With r²SCAN on HSE06 geometries, we obtain for the F–N complex (F_i–N_C) in 4H-SiC (P6_3mc, hexagonal) (4H polytype, charge +1, spin 1/2, on the quasi-cubic site of C, about Cs symmetry, nucleus: Si with 1 N at 1.79 Å and 3 C at 1.86 to 1.88 Å, 1.79 Å from the atom with the most spin, mean of 2 alike) (remark: this charge is never the stable one) a net spin on the atom (in its Voronoi cell) of -0.002 electrons.